Compound  Symmetry  Case  Functional  Remark  Result
Sr8Bi4OF2  I4/mmm  Se substituting for Bi (14-fold site), 1 in 8  BEEF-vdW  doubtful: it includes the strain energy of another functional's geometry  substitution energy E_sub -0.77 eV
Hf2ZrCN2  Immm  (100) surface, 9.7 Å film  HSE06  -  work function φ 2.79 eV
La4GePTe2  P2/m  S substituting for P, 1 in 4  GGA-PBEsol  -  DOS within ~0.4 eV of EF 0.370 states/eV per atom
AsSr  P-6m2  (11-20) slab, 14.4 Å film  r2SCAN+SOC  doubtful: it includes the strain energy of another functional's geometry  E_surf 0.82 J/m^2
Ge5Si7Sn4  P3m1  neutral vacancy on the Ge sublattice (site 5 of 5), 48-atom cell, from the pure elements  r2SCAN+rVV10  doubtful  energy of formation 1.17 eV
La2Lu2O9Y2  P-3m1  Zr atom occupying an Y lattice site, 1 in 6  HSE06  -  substitution energy E_sub 1.82 eV
RuAl2  I4/mmm  Zr substituting for Ru, 1 in 9  r²SCAN  doubtful: the moment doesn't fit the electron count, so bands are partly filled on this k-mesh  net spin magnetic moment per cell 2.371 Bohr magnetons; maximum spin magnetic moment on a single atom 0.782 Bohr magnetons
Co3Cu  R-3m  -  MEAM (force field)  -  G_Hill 74.26 GPa; polycrystalline Young's modulus (Hill) 197.5 GPa; c11 311.6 GPa; c12 144.8 GPa; c13 133.9 GPa; c33 296.3 GPa
As5Bi2SbTe6  Pm  -  GGA-PBEsol  -  E_form -0.03 eV/atom
SrV2O6  C2/c  -  vdW-DF2  doubtful  hole conductivity effective mass (directional harmonic mean) 4.542 mₑ
MnCo3Al4  P4/mmm  -  MACE-MPA-0 (machine-learned potential)  -  volume 12.0 A^3/atom
CuMnO2  I4_122  -  HSE06  -  net spin moment 1.00 Bohr magnetons per atom